DD-r²SCAN gives the point defect Auᵢ in monoclinic HfO₂ [P2₁/c, #14] (ground-state structure at each charge state q) (remark: not checked against measurements) a lowest principal value of the elastic dipole (positive if it expands the crystal) (charge +3, Fermi level at the valence band top) of 10.2 eV, a middle principal value of the elastic dipole (positive if it expands the crystal) (charge +3, Fermi level at the valence band top) of 19.7 eV and a highest principal value of the elastic dipole (positive if it expands the crystal) (charge +3, Fermi level at the valence band top) of 24.8 eV.